tetragonal K2MnV2O7 in P-42_1m, temperature: 300 | Boltzmann equation in r2SCAN+rVV10 (remark: without scattering by spins) | direction-averaged lattice thermal conductivity κL at 300 K from dispersion-corrected r2SCAN: 0.92 W/m·K | minimum over directions of the lattice thermal conductivity κl at 300 K from r2SCAN Boltzmann transport: 0.57 W/m·K | κL anisotropy (max/min) at 300 K from the r²SCAN phonon BTE: 1.91
tetragonal MnO (manganese(II) oxide) in I-4m2 | r2SCAN | net magnetization: 0.00 Bohr magnetons per atom